First-principles data

At the HSE level, a freestanding sheet of Sn₂ScBiSb₂Te₈ (remark: doubtful: it includes the strain energy of another functional's geometry) shows an energy of mixing from SnBiSbTe4 and SnScSbTe4 as such sheets of 2.215 meV/atom.